near-interface V_N–H defect in the Al2O3/GaN(0001) stack, 1.5 Å deep in GaN, interface 1, Ga-face (0001) GaN/Al2O3 by HISS (remark: one site in one model; the defect moves or rebonds away from this site; includes a wider rearrangement of the stack; the passivant doesn't stay bonded at the defect; its depth differs with its charge; not checked against measurements) => binding energy (positive if bound) relative to a free H atom (charge +3 before and after) 0.60 eV, binding energy (positive if bound) relative to a free H atom (charge +2 before and after) 2.99 eV, binding energy (positive if bound) relative to a free H atom (Fermi level at the VBM of GaN) 3.80 eV, binding energy (positive if bound) relative to a free H atom (Fermi level at mid-gap of GaN) 1.84 eV